When Bi2Ba2O2Te3 (C2/m) is calculated with DFT-r2SCAN, the mean distance from Bi to its nearest neighbour is 2.106 Å.